Calculated properties

r2SCAN+rVV10 gives the band of the rock of SiH3 bonded to Si (mixed with the motion of the slab's own bonds; 2 modes per cell) at the reacting site after the step SiH4(g) → SiH3* + H* (at the two atoms of one dimer (bare Si and bare Si)) on clean Si0.75Ge0.25(001)-2×1 (slab model with a cell area of 2.4 nm²) (remark: not checked against measurements; this method's intensities are noisy on Si and Ge, and weak ones by twofold or more; the product may have lower forms) a surface-normal component of the infrared intensity per cell of 1.4 km/mol.
r2SCAN+rVV10 gives the band of the rock of OH2 bonded to Zn (mixed with the wag of OH2 bonded to Zn; bend of OH bonded to three Zn; 4 modes per cell) on hydroxylated wurtzite ZnO(10-10), with 3.0 terminal OH, 3.0 bridging OH and 3.0 H2O per nm² (1.3 nm² cell) (remark: not checked against measurements) a surface-normal component of the infrared intensity per cell of 72 km/mol.
PBEsol gives the band of the C-C stretch of CH bonded to two C (mixed with the bend of CH bonded to two C; the highest in wavenumber of 4 such; 2 modes per cell) at the reacting site after the step O-H* + SiPh(OMe)3 → O-SiPh(OMe)2* + MeOH on amorphous SiO₂ with a surface OH density of 4.1 nm⁻² (slab model with a cell area of 1.5 nm²) (remark: not checked against measurements; one small patch, and a learned potential made the glass; the product may have lower forms; rough, from few k-points) an I_IR per cell (in-plane, x + y) of 19 km/mol.
PBEsol predicts that the band of the Mo-O stretch of O bonded to Mo (mixed with the twist of NH2 bonded to Al and Mo; bend of NH bonded to three Al; the lower in wavenumber of 2 such; one mode per cell) at the reacting site after the step N-H* + MoO2Cl2 → N-MoO2Cl* + HCl on saturated AlN(10-10) with one Al–NH₂ bond per topmost Al and one N–H bond per topmost N (slab model with a cell area of 0.9 nm²) (remark: not checked against measurements; the product may have lower forms) has a surface-normal component of the infrared intensity per cell of 25 km/mol.
PBEsol gives the band of the antisymmetric N-H stretch of hydrogen-bonded NH2 bonded to Si (one mode per cell) at the reacting site after the step N-H* + MoF6 → N-MoF5* + HF on β-phase Si₃N₄ (0001) surface with areal densities of 6.0 NH₂/nm² and 6.0 NH/nm² (slab model with a cell area of 1.5 nm²) (remark: not checked against measurements; the product may have lower forms; rough, from few k-points) an I_IR per cell (in-plane, x + y) of 76 km/mol.
PBEsol predicts that the band of the Ge-H stretch of GeH2 bonded to two Si (the lower in wavenumber of 2 such; one mode per cell) at the reacting site before the step Cl* + H* → HCl(g) (with one atom from each of two neighbouring top atoms that aren't dimerised (GeH-Cl and GeH-H); each site atom also has an outer H) on Si(001)-(2×1) surface terminated with hydrogen except at the reaction site (slab model with a cell area of 2.4 nm²) (remark: not checked against measurements; rough, from few k-points) has an I_IR per cell (in-plane, x + y) of 240 km/mol.
PBEsol gives the band of the antisymmetric Ge-H stretch of GeH3 bonded to Ge (2 modes per cell) at the reacting site before the step GeH3* → GeH* + H2(g) (at the two atoms of one dimer (Ge-GeH3 and Ge-H)) on Ge(001)-(2×1) surface terminated with hydrogen except at the reaction site (slab model with a cell area of 2.6 nm²) (remark: not checked against measurements; rough, from few k-points) an I_IR per cell (in-plane, x + y) of 290 km/mol.
rev-vdW-DF2 predicts that the band of the C-H stretch of CH bonded to three Si (2 modes per cell) at the reacting site before the step H* + H* → H2(g) (at two neighbouring atoms of a step's edge (C-H and C-H); with very narrow terraces) on (0001)-oriented 4H-SiC with bilayer surface steps and an adlayer of H (slab model with a cell area of 2.6 nm²) (remark: not checked against measurements) has a surface-normal component of the infrared intensity per cell of 0.0 km/mol.
r2SCAN+rVV10 gives the band of the Al-O stretch of OH bonded to Al (mixed with the motion of the slab's own bonds; 7 modes per cell) on hydroxylated α-Al₂O₃(0001) surface with 5.1 terminal and 5.1 bridging OH groups per nm² (slab model with a cell area of 1.4 nm²) (remark: not checked against measurements) a surface-normal component of the infrared intensity per cell of 290 km/mol.
r2SCAN+rVV10 predicts that the band of the bend of OH bonded to two Hf (mixed with the W-O stretch of O bonded to W; the highest in wavenumber of 4 such; one mode per cell) at the reacting site after the step O-H* + WF6 → O-WF5* + HF on hydroxylated monoclinic HfO2(-111), with 2.3 terminal OH and 2.3 bridging OH per nm² (1.3 nm² cell) (remark: not checked against measurements; the product may have lower forms) has a surface-normal component of the infrared intensity per cell of 0.9 km/mol.